First-principles data

[hybrid DFT (HSE06)] Sn substituting for Si near the interface of SiO2 on Si3N4, 1.2 Å into the amorphous SiO2 from interface 2, at a site bonded to 1 N + 3 O, Fermi level at the VBM of amorphous Si3N4, against grey Sn and Si (remark: one site in one model; a hybrid's energy for a metal is a doubtful reference; not checked against measurements): ΔEf, charge state 0 = 4.43 eV, ΔEf, charge state -1 = 7.03 eV, ΔEf, charge state -2 = 9.86 eV
[HSE06 on r2SCAN geometries] amorphous mixed oxide of indium, gallium and zinc in the atomic proportions 3:1:2, O atom (bonded to 1 In, 1 Ga and 1 Zn; to 2 In, 1 Ga and 1 Zn without the defect; 3.42 Å from the defect) at an O vacancy with one H 2.1 Å away (charge -1; as H on metal; the missing O was bonded to 3 In; the metals nearest to the vacant site are In at 1.8 Å, In at 2.1 Å, In at 2.5 Å, In at 3.7 Å and In at 3.7 Å) (remark: such values missed their lab check; a learned potential made the glass; the structure isn't a minimum in HSE06; it may ionize in a larger cell; metals trap two of the electrons, and in HSE06 such forms are almost never as stable as charge +1; the sign means little, as η is near 1): nuclear quadrupole coupling constant C_Q of ¹⁷O = -4.46 MHz
[PBEsol on r2SCAN geometries] amorphous Zr2Al2O7 with one added Ge atom, most stable site in each amorphous cell, cell-averaged (remark: not checked against measurements; a learned potential made the glass): (4+/2+) thermodynamic transition level above the valence band edge = 1.57 eV, (2+/0) thermodynamic transition level above the valence band edge = 2.77 eV
[DFT (r2SCAN)] ZrSiO4 (I41/amd), Al on Si's site next to interstitial H, in its lowest form at each charge (remark: not checked against measurements): lowest principal value of the force dipole tensor at defect charge q = 0 (positive when it dilates the crystal) = 3.8 eV, P2 (q = 0), elastic dipole tensor eigenvalue with P1 ≤ P2 ≤ P3 (positive for expansion) = 9.3 eV, largest principal value of the elastic dipole tensor in charge state 0 (positive for lattice expansion) = 12.4 eV
[rev-vdW-DF2//r2SCAN+rVV10] α-quartz SiO2(10-10) with a vicinal silanol density of 7.6 nm⁻², etch step (*O)3Si(OH) + H2O(g) → (*O)2Si(OH)2 + *OH (H2O breaking the Si-O back bond), 1.31 nm² slab model (remark: r2SCAN+rVV10 missed its lab check on barriers): Ea (from the adsorbed state) = 1.98 eV, energy of the transition state with respect to the infinitely separated reactants = 1.37 eV, reverse activation barrier = 1.24 eV
[RPBE-D3//r2SCAN+rVV10] trisilylamine adsorbed on bare monoclinic HfO2(001), coverage 0.95 per nm², reacted: split into Si3NH8 (on Hf and O) and H (on Hf), 1 Si-H bond opened (remark: not checked against measurements; the surface is metastable, as it has a lower form; other products may be lower): reactive adsorption energy relative to the gas-phase molecule (negative = exothermic) = -1.91 eV
[HSE06 on r2SCAN geometries] amorphous mixed oxide of indium, gallium and zinc in the atomic proportions 1:1:2, O atom (neighbours Ga at 1.93 Å (which has 3 O), Zn at 1.96 Å (4 O), In at 2.13 Å (5 O), Zn at 2.25 Å (5 O); 3.06 Å from the defect) at an O vacancy (charge 0; the missing O was bonded to 2 Ga and 1 Zn; nearest metals Ga at 1.5 Å, Ga at 1.7 Å, Zn at 2.0 Å, Zn at 3.5 Å and Ga at 3.6 Å) (remark: such values missed their lab check; a learned potential made the glass): nuclear quadrupole coupling constant C_Q of ¹⁷O = 2.85 MHz, asymmetry parameter of the nuclear quadrupole interaction = 0.30
[detailed balance with unit sticking on RPBE//rev-vdW-DF2] HCHO adsorbed on Al-terminated NiAl(100) (remark: the same calculation in rev-vdW-DF2 missed its lab check on binding energies): log10 of the desorption rate constant in s⁻¹ at 200 °C = -3.5, log10 of the desorption rate constant in s⁻¹ at 300 °C = 0.1, log10 of the desorption rate constant in s⁻¹ at 400 °C = 2.6
[r2SCAN+rVV10 on rev-vdW-DF2 geometries] bare Ta(110) substrate, ordered monolayer of the sulfonic acid C10H5F17O3S (R-SO3H → RSO3* + ½ H2, R = 1H,1H,2H,2H-perfluorodecyl) (remark: not checked against measurements; a small difference, which magnifies errors): grafting energy per additional molecule between grafting densities of 2.61 and 3.26 nm⁻² (negative = favourable) = -4.1 eV, grafting energy per additional molecule between grafting densities of 3.26 and 3.72 nm⁻² (negative = favourable) = -3.0 eV
[r2SCAN molecular dynamics] Si(100)-(2×1), with one H on each dimer atom, then modified (added HF: 3.4 per nm²), recoil ejection of H from the surface, kick along the outward normal to the H atom, which has 1 H-Si bond to the surface and lies 1.92 Å below the highest atom, 1.18 nm² cell at 0 K, one trajectory after a recoil of 3.707 eV: H restoring force (t = 2.14 fs) = 2.95 eV/Å, H restoring force (t = 4.95 fs) = 2.43 eV/Å, H restoring force (t = 9.2 fs) = 0.79 eV/Å, H restoring force (t = 15.29 fs) = 0.31 eV/Å, H restoring force (t = 23.26 fs) = 0.12 eV/Å
[HISS] Ga vacancy near the pseudomorphic Al0.25Ga0.75N/GaN(0001) interface, 1.0 Å into GaN from interface 1, Ga-face (0001) GaN against Al0.25Ga0.75N, site bonded to 4 N, EF at the GaN VBM, μ_Ga from α-Ga (remark: one site in one model; the defect moves or rebonds away from this site; a hybrid's energy for a metal is a doubtful reference; not checked against measurements): ΔEf, charge state +3 = 5.03 eV, ΔEf, charge state +2 = 6.44 eV
[r2SCAN+rVV10] adsorbate-free W(110), reaction TiCl2* → TiCl* + Cl* (further dissociation; following TiCl4 → TiCl3* + Cl* and then TiCl3* → TiCl2* + Cl*; the grafted Ti is bonded to four W of the surface), lateral cell area of 1.13 nm²: qB(reacting Ti, TS) = 1.13 e, qB(reacting Cl, TS) = -0.66 e
[r2SCAN molecular dynamics] bare wurtzite ZnO(10-10), recoil ejection of Zn from the surface, Zn atom 0.84 Å below the topmost atom, with 4 Zn-O bonds to the surface, 14.72 eV recoil along the outward surface normal, 1.34 nm² cell, 0 K, single trajectory: Zn kinetic energy perpendicular to the surface at 8.18 fs = 14.11 eV, Zn kinetic energy perpendicular to the surface at 16.66 fs = 13.21 eV, Zn kinetic energy perpendicular to the surface at 23.97 fs = 12.11 eV, Zn kinetic energy perpendicular to the surface at 33.31 fs = 10.13 eV, Zn kinetic energy perpendicular to the surface at 41.88 fs = 8.20 eV, Zn kinetic energy perpendicular to the surface at 53.62 fs = 6.00 eV
[r2SCAN+rVV10] a-HfSiO4, reaction Hf-O + HBr → Hf-Br + H-O of one molecule with one Hf-O bond, at one 1.99 Å bond picked for a low transition state, with the attacked Hf bonded to 5 O, and the leaving O to 1 Si and 1 Hf at an angle of 109° to the bond, at the transition state (remark: a learned potential made the glass; the attacked bond doesn't fully break): Bader atomic charge Q of the attacked hafnium centre = 2.59 e, Bader charge of the leaving oxygen = -1.45 e, partial charge (Bader) on the molecule's Br = -0.41 e, Bader charge of the transferred hydrogen = 0.39 e
[DD-PBE0] an interstitial O2 molecule in amorphous In-Zn oxide (In:Zn = 1:2), mean over sites beside voids, Fermi level at the conduction band minimum, against O2 gas (remark: a learned potential made the glass; not checked against measurements, and a related check on crystals missed; without dispersion): ΔEf (charge 0) = 1.52 eV
[rev-vdW-DF2] AlH3(N(CH3)3) adsorbed on Al-terminated D023-ZrAl3(110) (remark: this method missed its lab check; some starts fell apart, so it may be short-lived): ΔE_ads (negative for stable adsorption) = -1.72 eV, formation energy ΔEf with respect to solid aluminum and gaseous CH4, NH3 and H2 = 0.88 eV